Crystal & Space group & Method & Net moment [μB/atom] \\
\hline
Tl₈RhGd₂ & P4/mmm & r²SCAN & 0.00 \\
AuCu3-type YIn3 & Pm-3m & GGA-PBE & 0.00 \\